SiHCl<sub>3</sub> adsorbed on monolayer MoS<sub>2</sub> (freestanding), molecularly adsorbed at 0.72 per nm²
functional: r²SCAN+rVV10
nearest nonbonded approach of adsorbate Cl to surface S: 3.72 angstrom
largest Δd(Si-Cl) on adsorption: 0.001 angstrom
largest Δd(Si-H) on adsorption: 0.000 angstrom

BCl<sub>3</sub> adsorbed on monolayer WS<sub>2</sub> (freestanding), molecularly adsorbed at 0.72 per nm²
functional: r²SCAN+rVV10
nearest nonbonded approach of adsorbate Cl to surface S: 3.75 angstrom
largest Δd(B-Cl) on adsorption: 0.001 angstrom